Simulation summary

Q: What does transition-state theory on r2SCAN+rVV10 give for the reaction CoCp(CO)2 → Co(CO)2* + C5H5* (CoCp(CO)2 = dicarbonyl(cyclopentadienyl)cobalt) at a full inhibitor layer of aniline (bound by aniline → C6H6N* + ½ H2; 5.4 per nm²), less one molecule per cell, on bare Cu(111) (1.48 nm² cell, gas at 10 Pa) (remark: not checked against measurements; a product has no bond to the surface, and might desorb; from a constrained structure, not a true saddle; the inhibitors move aside, over an unknown barrier; the product can fall back, so it assumes a further step that takes 1 s; with estimated vibrations)?
A: The log10 of the net rate per site in s⁻¹, ignoring competing reactions (150 °C) is -33.3, the log10 of the net rate per site in s⁻¹, ignoring competing reactions (250 °C) is -29.4 and the log10 of the net rate per site in s⁻¹, ignoring competing reactions (350 °C) is -26.8.

Q: What does transition-state theory on HSE06-D3(BJ)//r2SCAN+rVV10 give for the reaction CoCp(CO)2 → Co(C5H5)(CO)* + CO (CoCp(CO)2 = dicarbonyl(cyclopentadienyl)cobalt) on amorphous HfO2 with 6.7 OH per nm² (1.19 nm² cell, gas at 10 Pa) (remark: r2SCAN+rVV10 missed its lab check on sticking probabilities; a higher saddle may lie on the way; one patch of a glass that a learned potential made; other bonds change too; the saddle may be that of another motion)?
A: The log10 of the net rate per site in s⁻¹, ignoring competing reactions (150 °C) is -5.8, the log10 of the net rate per site in s⁻¹, ignoring competing reactions (250 °C) is -4.8, the log10 of the net rate per site in s⁻¹, ignoring competing reactions (350 °C) is -4.1 and the log10 of the net rate per site in s⁻¹, ignoring competing reactions (450 °C) is -3.6.

Task: estimate the transition-state theory on r2SCAN+rVV10 result for (1-ethyl-1,4-cyclohexadiene)(ethylbenzene)ruthenium adsorbed on α-cristobalite SiO2(101) (Si-H coverage 4.9 nm⁻²) (1.63 nm² surface unit cell, gas-phase pressure of 10 Pa) (remark: not checked against measurements).
Answer: log10 of the equilibrium fractional coverage by the intact molecule, ignoring reactions (250 °C) -8.6

Task: estimate the transition-state theory on r2SCAN+rVV10 result for the reaction Ru(tmm)(CO)3 → Ru(tmm)(CO)2* + CO* (Ru(tmm)(CO)3 = tricarbonyl(trimethylenemethane)ruthenium) at a full inhibitor layer of 1,2-ethanedithiol (bound by ethanedithiol → C2H5S2* + ½ H2; 3.4 per nm²) on pristine (100) surface of TiN (1.78 nm² surface unit cell, gas-phase pressure of 10 Pa) (remark: not checked against measurements; an unconfirmed saddle; its electronic state is in doubt; the product can fall back, so it assumes a further step that takes 1 s; the reference layer relaxed to a lower form; with estimated vibrations).
Answer: log10 of the net rate per site in s⁻¹, ignoring competing reactions (150 °C) -17.4, log10 of the net rate per site in s⁻¹, ignoring competing reactions (250 °C) -15.9 and log10 of the net rate per site in s⁻¹, ignoring competing reactions (350 °C) -15.5

Task: estimate the optB88-vdW//r2SCAN+rVV10 result for the reaction HfCp2Me2 → C12H15Hf* + H* (by C-H scission; HfCp2Me2 = bis(cyclopentadienyl)dimethylhafnium) at a full inhibitor layer of acetylacetone (enol) (bound by Hacac → C5H7O2* + ½ H2; 2.5 per nm²), less one molecule per cell, on bare Ru(0001) slab (1.57 nm² supercell) (remark: not checked against measurements).
Answer: transition-state energy (relative to the separated reactants) -0.11 eV, activation barrier (from the adsorbed state) 1.01 eV, shift of the transition-state energy by the inhibitor (inhibited less uninhibited surface, each at its best site) 0.85 eV and reaction energy (from the separated reactants to the adsorbed products) -0.81 eV

Q: What does optB88-vdW//r2SCAN+rVV10 give for tetrakis(dimethylamido)hafnium adsorbed on a full inhibitor layer of dichlorodimethylsilane (bound by SiMe2Cl2 → SiC2H6* + 2 Cl*; 2.0 per nm²) on bare W(110) slab (1.48 nm² supercell) (remark: not checked against measurements; the inhibitors move aside, over an unknown barrier)?
A: The molecular adsorption energy (negative if bound) is -0.92 eV.